## gallium oxyhydroxide (GaO(OH)) (#160)
r2SCAN+rVV10 results
ferroelectric double-well depth: 12.0 meV atom⁻¹
barrier height ΔE for switching the polarization from +P to −P: 12.0 meV atom⁻¹